DFT results

According to r²SCAN, a V_O–La complex (2 La in place of 2 Hf adjacent to the vacancy) near the HfO2/In2O3 interface (both amorphous) (5.4 Å into the amorphous HfO2 from interface 1) (remark: one site in one model; the same calculation in HSE06 missed its lab check) has a transition level above valence band of amorphous In2O3 (+2/0) of 0.44 eV.